{"compound": "AlGaSe2Te", "space_group": "R3m", "method": "r²SCAN+rVV10", "density of states within about 0.2 eV of the Fermi energy [states/eV per atom]": 0.226}
{"compound": "zinc-blende NbN", "space_group": "F-43m", "method": "DFT (PBE)", "density of states within about 0.2 eV of the Fermi energy [states/eV per atom]": 0.704, "mean Fermi velocity ⟨vF⟩ [10⁵ m/s]": 3.628}
{"compound": "Nb3 Zr1", "space_group": "Cmmm", "system": "biaxially strained by +2.4% in the (001) plane", "method": "PBEsol+SOC", "density of states within about 0.2 eV of the Fermi energy [states/eV per atom]": 1.559, "mean Fermi velocity ⟨vF⟩ [10⁵ m/s]": 3.521}
{"compound": "C2 Ge2 Pb1 Si3", "space_group": "R3m", "method": "DFT-LDA", "density of states within about 0.2 eV of the Fermi energy [states/eV per atom]": 0.207}
{"compound": "3R-tantalum disulfide", "method": "PBE+D3(BJ)", "density of states within about 0.2 eV of the Fermi energy [states/eV per atom]": 0.729, "mean Fermi velocity ⟨vF⟩ [10⁵ m/s]": 2.784}
{"compound": "Nb1 Ru1", "space_group": "R3̄m", "method": "PW91", "density of states within about 0.2 eV of the Fermi energy [states/eV per atom]": 1.243, "mean Fermi velocity ⟨vF⟩ [10⁵ m/s]": 4.338}
{"compound": "C1 Ge9", "space_group": "Cm", "method": "WC", "density of states within about 0.2 eV of the Fermi energy [states/eV per atom]": 0.067}
{"compound": "body-centered cubic tantalum", "system": "+3.38% shear deformation between [110] and [001]", "method": "revPBE", "density of states within about 0.2 eV of the Fermi energy [states/eV per atom]": 1.384, "mean Fermi velocity ⟨vF⟩ [10⁵ m/s]": 5.694, "E_strain [meV/atom]": 4.712, "τ [GPa]": 2.568}